Computed values

Calculations on the aqueous conversion of [Mn(C6H4N3)(H2O)5]⁺ (octahedral, sextet, ligand bound by 1 ring N) to [Mn(C6H4N3)(H2O)4]⁺ (trigonal bipyramidal, sextet, ligand bound by 1 ring N) (balanced by liquid water; ligand, in any protonation state: benzotriazole) with ωB97M-V/SMD//B3LYP-D4 with no outer waters (remark: not checked against measurements; a structure keeps a stray imaginary mode) yield a standard free energy change ΔG° at 25 °C of 12.3 kJ/mol.